Task: estimate the r²SCAN result for InAlP2 (P-4m2) with Ge on 12.5% of the In sites (1.4×10²¹ cm⁻³) (ordered alloy, periodic array of neutral dopants, at the undoped r2SCAN lattice, no spin-orbit coupling) (remark: not checked against measurements).
Answer: projection of the CBM state onto Ge 9.1 % and conduction-band-edge spin splitting ΔE$_{c}$ (minority − majority) 0.036 eV